{"formula": "Pb4S2SeTe", "sg": "Pm", "case": "neutral Te vacancy, 32-atom cell, from the pure elements", "xc": "LDA", "remark": "doubtful: it includes the strain energy of another functional's geometry", "energy of formation [eV]": 1.88}
{"formula": "(100)-oriented Ni5O8 surface", "sg": "C2/m", "case": "slab thickness = 13.5 Å", "xc": "r2SCAN", "remark": "not the ground state", "largest atomic spin magnetic moment [Bohr magnetons]": 1.569}
{"formula": "HfTi2Te6", "sg": "P-31m", "xc": "LDA", "remark": "doubtful: it includes the strain energy of another functional's geometry", "formation enthalpy [eV per atom]": -0.72}
{"formula": "NaSr2O6I", "sg": "Fm-3m", "xc": "HSE06", "theoretical E_gap [eV]": 3.73}
{"formula": "NaHCN2", "sg": "Pbcm", "case": "neutral N vacancy (3-fold site), 40-atom cell, from the pure elements", "xc": "LDA", "remark": "doubtful: it includes the strain energy of another functional's geometry", "energy of formation [eV]": 3.76}
{"formula": "(111)-oriented L12 TiAl3 surface", "case": "slab thickness = 9.1 Å", "xc": "MS-PBEl", "DOS near E_F (about ±0.2 eV) [states/eV per atom]": 0.360}
{"formula": "ferberite (FeWO4)", "sg": "P2/c", "xc": "HSE06", "total magnetic moment per atom [μ_B/atom]": 0.67}
{"formula": "SeO2", "sg": "Pmc21", "case": "gold atom occupying a selenium lattice site (site 2 of 2), 1 of 8 replaced", "xc": "r2SCAN+D3(BJ)", "remark": "doubtful", "theoretical max. energy gap near E_F [eV]": 1.206}
{"formula": "SrRhGa6", "sg": "P4/mmm", "case": "neutral Ga vacancy (5-fold site), 32-atom cell", "xc": "LDA", "DOS near E_F (about ±0.4 eV) [states/eV per atom]": 0.402}
{"formula": "Ca2RuAlO6", "sg": "Fm-3m", "xc": "r2SCAN", "remark": "not the ground state", "bulk modulus [GPa]": 193}
{"formula": "(010)-oriented Sr2ScBiO6 surface", "sg": "P21/c", "case": "slab thickness = 8.7 Å", "xc": "r2SCAN+D3(BJ)-ATM", "theoretical smallest valence-to-conduction band gap at the same k-point [eV]": 1.429}
{"formula": "BaNi2Ge", "sg": "R-3m", "xc": "r2SCAN", "theoretical E_gap [eV]": 0.00}
{"formula": "FeCo5Ni6", "sg": "Immm", "xc": "r2SCAN", "calculated density [g/cm^3]": 9.069, "⟨d_NN⟩ [Å]": 2.436, "unit-cell edge length a [Å]": 3.433, "b-axis length [Å]": 7.197, "length of lattice vector c [Å]": 10.41, "Co–neighbour distance averaged over the 12 closest atoms [Å]": 2.474}
{"formula": "Zr2WMo3", "sg": "R-3m", "xc": "LDA", "DOS near E_F (about ±0.4 eV) [states/eV per atom]": 0.610}
{"formula": "RuRh3", "case": "(100)-oriented film, around 8 angstroms thick, outermost ruthenium swapped out for iron", "xc": "PBEsol", "⟨d_NN⟩ [Å]": 2.578, "out-of-plane distance between the outermost atoms [Å]": 5.559, "d_NN between a substituted site and the rest of the film [Å]": 2.566}
{"formula": "BaMnIrAs2", "sg": "I-4m2", "xc": "r2SCAN", "remark": "not the ground state", "formation enthalpy [eV per atom]": -0.79}
{"formula": "(100)-oriented PdAuAg surface", "sg": "C2", "case": "slab thickness = 4.6 Å", "xc": "HSE06", "DOS near E_F (about ±0.2 eV) [states/eV per atom]": 0.285}
{"formula": "Sr2Pd2Ag", "sg": "P4/mbm", "case": "(100) surface, 7.4 Å film", "xc": "PBEsol", "specific surface energy [J/m2]": 0.79}
{"formula": "PdNiCuIn2", "sg": "P3m1", "xc": "PBEsol", "DOS near E_F (about ±0.4 eV) [states/eV per atom]": 0.509}
{"formula": "FeCoAl12", "sg": "Amm2", "xc": "PBEsol", "DOS near E_F (about ±0.4 eV) [states/eV per atom]": 0.393}
{"formula": "(11-20)-oriented Cd3ZnS3Te surface", "sg": "P3m1", "case": "slab thickness = 4.1 Å", "xc": "HSE06", "specific surface energy [J/m2]": 0.18}
{"formula": "Ti5S4", "sg": "I4/m", "xc": "PBEsol", "remark": "without LO-TO splitting", "ω_max(Γ) [cm-1]": 387}
{"formula": "(100)-oriented Zr4RhGa surface", "sg": "I422", "case": "slab thickness = 9.9 Å", "xc": "r2SCAN", "specific surface energy [J/m2]": 1.96}
{"formula": "Sb2Te2Se3", "sg": "C2/m", "xc": "r2SCAN+D3(BJ)", "formation enthalpy [eV per atom]": -0.06}
{"formula": "(11-20)-oriented BaPt surface", "sg": "P63/mmc", "case": "slab thickness = 7.5 Å", "xc": "PET-OMat-S (machine-learned potential)", "specific surface energy [J/m2]": 0.56}
{"formula": "Cu2AlGaS4", "sg": "C2", "xc": "HSE06", "V/N [Å³/atom]": 18.8}
{"formula": "Ca2HfZrSb4", "sg": "P2/m", "case": "arsenic atom occupying an antimony lattice site (next to 3 Ca, 1 Hf and 2 Zr), 1 of 16 replaced", "xc": "r2SCAN", "substitution energy [eV]": -0.68}
{"formula": "IrPdCuGa", "sg": "F-43m", "xc": "optB88-vdW", "theoretical E_gap [eV]": 0.00}
{"formula": "FePb2C6N6", "sg": "P-3", "xc": "LDA", "theoretical E_gap [eV]": 3.23}
{"formula": "HfFePtAl", "sg": "F-43m", "case": "indium atom occupying an aluminum lattice site, 1 of 8 replaced", "xc": "r2SCAN", "substitution energy [eV]": 1.01}
{"formula": "Cs2SbOF5", "sg": "I4mm", "case": "K substituting for Cs, 1 in 8", "xc": "PBEsol", "substitution energy [eV]": 0.25}
{"formula": "(001)-oriented Y3Zn2Si4 surface", "sg": "C2/m", "case": "slab thickness = 15.7 Å", "xc": "r2SCAN+D3(BJ)", "work function φ [eV]": 4.30}